First-principles data

formula, system, functional, remark, result
rock-salt YSe, r2SCAN-optimized geometry, LAK + Boltzmann transport with a constant relaxation time, the same calculation in r2SCAN missed its lab check on Hall coefficients for a constant mean free path; the lattice has imaginary phonons at 295 K in one or more functionals, weak-field ordinary Hall coefficient at 295 K -2.43 ×10⁻¹⁰ m³/C
4H-SiC, "substitutional cobalt impurity at the silicon site, 4H polytype, charge 0, spin 1/2, on the hexagonal site of Si, about Cs symmetry, nucleus: C with 3 Si at 1.88 to 1.90 Å and 1 Co at 1.93 Å, 1.93 Å from the atom with the most spin", DD-PBE0 on HSE06 geometries, may be spin-contaminated, ¹³C Fermi contact term a -22.1 MHz; anisotropic ¹³C HFC A_aniso (A∥ = A_iso + 2A_aniso) -7.66 MHz; atomic spin population (Voronoi partitioning) -0.072 electrons